Computed values

r2SCAN+rVV10 predicts that a neutral zirconium-on-strontium antisite defect in SrZrN₂ (R-3m) (vs. pure elements, 52 atoms/cell) (remark: doubtful: it includes the strain energy of another functional's geometry) has a formation energy of -1.05 eV. HSE predicts that Au₅Cu (Cmmm) has a calculated band gap E_g of 0.00 eV. GGA-PBEsol predicts that the neutral iridium self-interstitial in La₂TiIr₄Ge₃ (P-4m2) (supercell of 30 atoms) has a near-Fermi-level density of states (DOS, window half-width ≈ 0.4 eV) of 0.551 states/eV per atom. r2SCAN+rVV10+SOC gives a gallium-for-germanium substitution (site 2 of 4) in La₂NiCuGe₄ (C2) (1/16 substitution) (remark: doubtful: it includes the strain energy of another functional's geometry) a substitution energy E_sub of 0.17 eV. r²SCAN gives a neutral Be-on-Zn antisite (site 1 of 2) in MgBeZn2Te4 (P3m1) (32-atom cell) an average outward displacement of the defect's nearest neighbors of -0.128 Å and a maximum host-atom displacement Δr_max of 0.156 Å. HSE gives a titanium-for-antimony substitution in SnSb₂Te₄ (R-3m) (1/8 substitution) (remark: doubtful: it includes the strain energy of another functional's geometry) a substitution energy E_sub of -1.83 eV. PBEsol+D3(BJ) gives a (11-20) slab of ordered Ba₀.₅Sr₀.₅Cl₂ (R-3m) (10.0 Å slab) an ionization energy of 6.24 eV. WC predicts that a thin film exposing the (010) face of CaMg₅Sn₆ (~14 Å slab cut parallel to {110} of the tetragonal parent structure, with Ag occupying the outermost Mg sites) (remark: doubtful) has a near-Fermi-level density of states (DOS, window half-width ≈ 0.2 eV) of 0.418 states/eV per atom. PET-OMat-S (machine-learned potential) gives a (101) slab of PrCo₂B₂ (I4/mmm) (13.2 Å slab) an E_surf of 2.07 J m-2. HSE gives a gadolinium-for-yttrium substitution in Sr₃YRhO₆ (R-3c) (1/4 substitution) a calculated max. energy gap near E_F of 4.070 eV, a calculated energy separation between the highest filled and lowest empty states of 4.070 eV, a net spin magnetisation per cell of 7 μB and a maximum site-projected spin moment of 6.928 μB. GGA-PBEsol predicts that a neutral H interstitial in Hf2ZrRhAu2Al3 (Amm2) (36-atom cell) has a near-Fermi-level density of states (DOS, window half-width ≈ 0.4 eV) of 0.504 states/eV per atom. GGA-PBEsol gives HgZnS2 (Cm) a direction-averaged hole mass m_h (harmonic mean) of 0.179 m_0, a Voigt–Reuss–Hill shear modulus of 23.62 GPa, a VRH Young's modulus of 63.56 GPa, a Poisson's ratio (Hill) of 0.346 and an isotropic aggregate V_P of 4.010 km s⁻¹. HISS predicts that a (100) slab of ScFeSi (I4/mmm) (3.8 Å slab) has a net spin moment of 0.56 μ_B/atom. r²SCAN predicts that Ca₃WN₃ (P6₃/m) (remark: without LO-TO splitting) has a highest optical phonon frequency at Γ of 858 1/cm. PET-MAD-S 1.6 (machine-learned potential) predicts that Sr₄PbS₅ (I4/mmm) has a frequency of the lowest Γ-point optical mode (negative values denote imaginary frequencies) of 40.15 1/cm. BEEF-vdW predicts that Sr₂Ag (C2/m) has a near-Fermi-level density of states (DOS, window half-width ≈ 0.2 eV) of 0.762 states/eV per atom. vdW-DF2 predicts that the (101) surface of Sr2PdGa10 (I4/mmm) (12.9 Å film) has a work function φ of 3.86 eV. r2SCAN+D3(BJ)-ATM predicts that a silver-for-yttrium substitution in M-yttrium niobate (1/8 substitution) has a substitution energy E_sub of 12.40 eV. r2SCAN+SOC gives a (100) slab of ZrCu₂Si₂ (I4/mmm) (11.2 Å slab) a near-Fermi-level density of states (DOS, window half-width ≈ 0.2 eV) of 0.422 states/eV per atom. r²SCAN gives a (110) slab of Au₃Sn₂Ge₂ (C2/m) (11.3 Å slab) a near-Fermi-level density of states (DOS, window half-width ≈ 0.2 eV) of 0.339 states/eV per atom. HSE gives a (010) slab of NiAuZn₃ (P2₁/m) (5.5 Å slab) a work function φ of 4.35 eV. GGA-PBEsol gives a platinum-for-cobalt substitution (site 5 of 8) in Co₈NiAg (P3m1) (4.17% Pt-doped) a near-Fermi-level density of states (DOS, window half-width ≈ 0.4 eV) of 0.911 states/eV per atom, a degree of spin polarisation around E_F of -56.19 %, a net spin magnetisation per cell of 39.67 μB and a maximum site-projected spin moment of 1.742 μB. r²SCAN gives Mg26MnSe27 (F-43m) a maximum site-projected spin moment of 4.468 μB. HSE predicts that a neutral platinum-site vacancy (site 2 of 3) in BaPt₃ (C2/m) (36-atom supercell, Pt-rich conditions) (remark: doubtful: it includes the strain energy of another functional's geometry) has a formation energy of 0.71 eV.